DFT results

TiAuZnAl [Pmmm]
functional: r2SCAN
wavelength at the reflectance minimum: 400 nm
reflectivity at the dip wavelength: 39 %

SrCaGaSn [Amm2]
functional: r2SCAN
density of states at the Fermi energy including spin-orbit interaction: 0.29 per eV per atom

ZrAuSb2 [Amm2]
functional: r2SCAN
V_zz at the Zr nucleus: -2.03 ×10²¹ V/m²
asymmetry parameter of the electric field gradient at Zr: 0.57
magnitude of e²qQ/h at the Zr site: 8.64 MHz
maximum zirconium nuclear quadrupole resonance (NQR) frequency: 2.45 MHz

KBaPO4 [Pnma]
functional: r2SCAN
hole effective mass along the c axis: 4.7 m₀
hole eff. mass (b direction): 5.9 m₀
hole effective mass along a: 6.0 m₀